Computed values

At the PW91 level, a 2D sheet of WVSe2S2 (remark: doubtful: it includes the strain energy of another functional's geometry) shows a ΔE_mix vs. isostructural 2D WVS4 and 2D WVSe4 of -3.513 meV/atom.